Simulation summary

An O atom (bonded to 3 In and 1 Ga at 2.03 to 2.31 Å) in low-density a-InGaZnO₄ model with ρ = 4.75 g·cm⁻³ (defect-free, quenched sample 7) was studied in LAK on r2SCAN geometries (remark: such values missed their lab check; a learned potential made the glass), where its ¹⁷O NMR quadrupolar coupling parameter C_Q equals -3.18 MHz.

A C atom (in C13H17Hf; bonded to H, 2 C and Hf; one of 8 alike) of the adsorbed product of the step O-H* + Hf(MeCp)2Me(OMe) → O-Hf(MeCp)2Me* + MeOH on (101) face of alpha-cristobalite SiO₂ carrying 4.9 hydroxyls per square nanometre as single silanols (coverage 0.61 per nm²) was studied in r2SCAN ΔSCF on r2SCAN+rVV10 geometries (remark: not checked against measurements; the product may have lower forms), where its core-level C 1s binding-energy shift (relative to C bonded to H, 2 C and Hf in gaseous Hf(MeCp)2Me(OMe), 1.42, 1.42 and 2.50 Å from its heavy neighbours) equals 0.26 eV, its initial-state part of the C 1s shift (relative to C bonded to H, 2 C and Hf in gaseous Hf(MeCp)2Me(OMe), 1.42, 1.42 and 2.50 Å from its heavy neighbours) equals 0.78 eV and its final-state (screening) part of the C 1s shift (relative to C bonded to H, 2 C and Hf in gaseous Hf(MeCp)2Me(OMe), 1.42, 1.42 and 2.50 Å from its heavy neighbours) equals -0.52 eV.